Simulation summary

Task: estimate the r²SCAN result for BiNb3O9 (P21/m, #11).
Answer: bulk-to-shear modulus ratio 1.56, vl 5.89 km s⁻¹, transverse wave speed cT 3.46 km s⁻¹, mean sound velocity vm 3.84 km s⁻¹, Debye temp. 487 K and minimum lattice thermal conductivity 1.3 W/m-K

Q: What does r2SCAN+rVV10 give for 1T-NbTe2 (P-3m1, #164) (remark: metallic, and in good metals electrons carry most of the heat)?
A: The bulk-to-shear modulus ratio is 1.38, the vl is 3.08 km s⁻¹, the transverse wave speed cT is 1.87 km s⁻¹, the mean sound velocity vm is 2.07 km s⁻¹, the Debye temp. is 205 K and the minimum lattice thermal conductivity is 0.42 W/m-K.

Q: What does r²SCAN give for MgNb4Pt5 (P4/mmm) (remark: metallic, and in good metals electrons carry most of the heat)?
A: The bulk-to-shear modulus ratio is 1.90, the vl is 5.10 km s⁻¹, the transverse wave speed cT is 2.84 km s⁻¹, the mean sound velocity vm is 3.16 km s⁻¹, the Debye temp. is 373 K and the minimum lattice thermal conductivity is 0.94 W/m-K.

Q: What does r²SCAN give for CaRhPtSi2 (I-4m2, #119) (remark: metallic, and in good metals electrons carry most of the heat)?
A: The bulk-to-shear modulus ratio is 1.89, the vl is 5.43 km s⁻¹, the transverse wave speed cT is 3.02 km s⁻¹, the mean sound velocity vm is 3.36 km s⁻¹, the Debye temp. is 391 K and the minimum lattice thermal conductivity is 0.97 W/m-K.